{"compound": "Cu2InRbO4", "space_group": "Amm2", "method": "GGA-PBE", "DOS near EF (about ±0.2 eV) [states/eV per atom]": 0.491}